Calculations on TaNiSi in R-3m with MACE-MPA-0 (machine-learned potential) yield a volume of 15.3 Å^3/atom.

With r²SCAN+D3(BJ)-ATM, we obtain for O incorporated on the N sublattice in tetragonal Ga4NAs2Sb in I-42m, no. 121 (1 in 4) a substitution energy E_sub of -1.26 eV.

With r2SCAN, we obtain for the (110) surface of VMnAl2 in F-43m (16.6 Å film) (remark: doubtful) a largest on-site spin moment of 3.377 μ_B.

Calculations on neutral antisite Sc on the Ge sublattice in tetragonal ScFeGe in P4/nmm, no. 129 (24-atom cell) with PBEsol yield a mean density of states in a window of roughly ±0.4 eV centred on E_F of 0.895 states/eV per atom, a spin polarization near the Fermi level of -28.10 %, a M_tot per cell of 7.849 μ_B and a largest on-site spin moment of 1.364 μ_B.

With PET-MAD-S 1.6 (machine-learned potential), we obtain for monoclinic PdAu3In2 in C2/m, no. 12 a volume of 18.6 Å^3/atom.

With PBEsol, we obtain for N incorporated on the O sublattice (3-fold site) in rhombohedral SrMgS2O8 in R-3, no. 148 (1 in 24) a substitution energy E_sub of 4.92 eV.

Calculations on Fe incorporated on the Ge sublattice in α-quartz GeO2 (1 in 9) with r2SCAN (remark: doubtful) yield a theoretical maximum bandgap in the neighbourhood of the Fermi energy of 1.026 eV. Experimentally, undoped GeO2 (hexagonal, quartz type, P3121) has a band gap of 6.6 eV.

With r2SCAN, we obtain for Zn substituting for Au in Ba2AuCu in Pmc21 (1 in 8) a unit cell dimension a of 4.682 Å, a b-axis lattice constant of 6.541 Å, a unit-cell parameter c of 8.647 Å, a doped-site bond distance d_avg, averaged over the 2 nearest neighbours of 2.560 Å and a relative change in volume per atom of 0.651 %.

Calculations on the (10-10) surface of FeB2 in P63/mmc (7.2 Å film) with PBEsol yield a mean nearest-neighbour distance of 1.817 Å, a vertical distance between the film's topmost and bottommost nuclei of 5.336 Å and a minimum nearest-neighbour distance of 1.701 Å.

Calculations on a (010)-oriented surface of orthorhombic SiC in Amm2, no. 38 (9.4 Å film) with Tersoff (force field) (remark: doubtful: the reference from which the result counts may be unsound) yield a specific surface energy of 0.86 J/m². Experimentally, SiC (phase not stated) has a mean surface energy of 2.8 J/m² (ceramic).

Calculations on the (100) surface of CoTeO3 in Pnma (12.0 Å film) with PBEsol (remark: not the ground state) yield an electron affinity χ of 5.28 eV.

With SevenNet-0 (machine-learned potential), we obtain for the neutral Sn vacancy in orthorhombic ZrSnTe4 in Imma, no. 74 (24-atom cell, from the pure elements) a formation energy E_f of 0.93 eV.